indium diffusion along the CSL heterointerface of Ir(111) and O-terminated low-quartz SiO2(0001), commensurate 13:4 interface supercell, rotated 13.9°, SiO2 strained -0.4%/-0.4% | PBEsol (remark: the same calculation in r2SCAN missed its lab check; an idealized interface) | ΔE_sub of In relative to the most stable In state there 0.00 eV | substitutional indium–iridium vacancy pair energy relative to the most stable indium state there 0.38 eV